First-principles data

At the DFT (PBEsol) level, CaCdMg₂Se₄ [Cm] shows a lowest zone-center optical phonon frequency (negative if imaginary) of 30.45 cm^-1.
According to SevenNet-0 (machine-learned potential), BaPO2I [Cmcm] has a lowest zone-center optical phonon frequency (negative if imaginary) of -441.3 cm^-1.
At the PET-OMAD-S+D3(BJ) (machine-learned potential) level, wurtzite aluminum arsenide shows a lowest zone-center optical phonon frequency (negative if imaginary) of 54.11 cm^-1.
According to DFT (PBE), PbSnO₃ (lead metastannate) [Amm2] (+0.75% (010) biaxial strain) has a lowest zone-center optical phonon frequency (negative if imaginary) of -62.58 cm^-1.
According to SevenNet-l3i5 (machine-learned potential), AlRe₂Y₂Sb [Amm2] has a lowest zone-center optical phonon frequency (negative if imaginary) of 63.47 cm^-1.
At the Stillinger-Weber (force field) level, ordered Hg₀.₂₅Zn₀.₇₅Se₀.₅Te₀.₅ [Pm] shows a lowest zone-center optical phonon frequency (negative if imaginary) of 51.81 cm^-1.
According to PET-MAD-S 1.6+D3(BJ) (machine-learned potential), ordered GaAs₀.₈₇₅P₀.₁₂₅ [P3m1] (-0.8% (0001) biaxial strain) has a lowest zone-center optical phonon frequency (negative if imaginary) of 30.72 cm^-1.
At the DFT (PBE) level, Zr₂N₂O [I4/mmm] shows a lowest zone-center optical phonon frequency (negative if imaginary) of 168.6 cm^-1.
At the DFT (PBE) level, a 2D sheet of InOCl (indium oxychloride) (isotropic in-plane strain of +2.4%) shows a lowest zone-center optical phonon frequency (negative if imaginary) of 67.38 cm^-1.
At the PET-MAD-S 1.6 (machine-learned potential) level, alpha-titanium [P6₃/mmc] (+1% (0001) biaxial strain) shows a lowest zone-center optical phonon frequency (negative if imaginary) of 114.8 cm^-1.
At the rVV10 level, Ge₂BiInS₅ [P3m1] shows a lowest zone-center optical phonon frequency (negative if imaginary) of 17.17 cm^-1.
At the EAM (force field) level, Al₂Pt₃Ti [P3̄m1] shows a lowest zone-center optical phonon frequency (negative if imaginary) of 51.60 cm^-1.